Computed values

Al3NP2 in P6_3mc, no. 186 by PBEsol → elastic constant C44 39.99 GPa, Poisson's ratio (Hill average) 0.302, Vickers hardness (empirical estimate) 7.079 GPa, longitudinal speed of sound in a polycrystal 7.992 km/s, transverse speed of sound in a polycrystal 4.257 km/s, elastic Debye temperature 553.0 K
BaScSe2F in P4/mmm by PET-MAD-S 1.6 (machine-learned potential) → elastic constant C44 33.30 GPa, Poisson's ratio (Hill average) 0.229, longitudinal speed of sound in a polycrystal 4.841 km/s, transverse speed of sound in a polycrystal 2.870 km/s, elastic Debye temperature 327.7 K
AlGaLiNaS4 in I-4, no. 82 by PBE0 → elastic constant C44 29.51 GPa, highest zone-centre vibration of the computed cell 446.1 cm⁻¹, energy of mixing from LiNaAl2S4 and LiNaGa2S4 in the I-4 structure 1.625 meV/atom, Poisson's ratio (Hill average) 0.321, longitudinal speed of sound in a polycrystal 5.278 km/s, transverse speed of sound in a polycrystal 2.710 km/s
AsN6Sb in R3, no. 146 by PET-OMAD-S (machine-learned potential) → elastic constant C44 64.40 GPa, Poisson's ratio (Hill average) 0.255, longitudinal speed of sound in a polycrystal 5.694 km/s, transverse speed of sound in a polycrystal 3.265 km/s, elastic Debye temperature 475.2 K
GaLa2Pd in P4/mmm, no. 123 by PET-OMat-S (machine-learned potential) → elastic constant C44 17.63 GPa, Poisson's ratio (Hill average) 0.345, longitudinal speed of sound in a polycrystal 3.409 km/s, transverse speed of sound in a polycrystal 1.657 km/s, elastic Debye temperature 187.2 K
Ca2S3Sc in P-3m1, no. 164 by PET-OMat-S (machine-learned potential) → elastic constant C44 56.88 GPa, Poisson's ratio (Hill average) 0.225, longitudinal speed of sound in a polycrystal 6.728 km/s, transverse speed of sound in a polycrystal 4.008 km/s, elastic Debye temperature 478.1 K
TaNiGe in P63mc by PET-OMat-S (machine-learned potential) → elastic constant C44 86.54 GPa, Poisson's ratio (Hill average) 0.294, longitudinal speed of sound in a polycrystal 4.950 km/s, transverse speed of sound in a polycrystal 2.673 km/s, elastic Debye temperature 363.4 K
Be2BiLi2P in P4mm, no. 99 by PET-OMAD-S (machine-learned potential) → elastic constant C44 29.93 GPa, Poisson's ratio (Hill average) 0.309, longitudinal speed of sound in a polycrystal 4.018 km/s, transverse speed of sound in a polycrystal 2.112 km/s, elastic Debye temperature 280.4 K
CuLaP in P6_3/mmc, no. 194 by PBEsol → elastic constant C44 69.75 GPa, Drude plasma energy (mean over directions) 3.368 eV, Drude plasma energy (in the basal plane) 3.753 eV, Drude plasma energy (along c) 2.422 eV, resistivity times mean free path, ρλ (mean over directions) 13.83 10⁻¹⁶ Ω m², resistivity times mean free path, ρλ (in the basal plane) 11.77 10⁻¹⁶ Ω m²
Ca3STe2 in P-3m1, no. 164 by PET-OMAD-S (machine-learned potential) → elastic constant C44 37.23 GPa, Poisson's ratio (Hill average) 0.234, longitudinal speed of sound in a polycrystal 4.520 km/s, transverse speed of sound in a polycrystal 2.664 km/s, elastic Debye temperature 289.7 K
HgMgSeTe in P3m1, no. 156 by PET-OMat-S (machine-learned potential) → elastic constant C44 11.47 GPa, Poisson's ratio (Hill average) 0.342, longitudinal speed of sound in a polycrystal 3.151 km/s, transverse speed of sound in a polycrystal 1.543 km/s, elastic Debye temperature 162.2 K
Al2AuCuO4 in P-6m2, no. 187 by PET-MAD-S 1.6 (machine-learned potential) → elastic constant C44 42.91 GPa, Poisson's ratio (Hill average) 0.296, longitudinal speed of sound in a polycrystal 6.217 km/s, transverse speed of sound in a polycrystal 3.349 km/s, elastic Debye temperature 507.2 K